Computed values

| Compound | Space group | Method | Remark | top zone-centre optical mode [cm-1] |
|---|---|---|---|---|
| δ-TaN | Fm-3m | PET-MAD-S 1.6 (machine-learned potential) | without LO-TO splitting | 401 |
| GaBAsSb | R3m | PBE | without LO-TO splitting | 591 |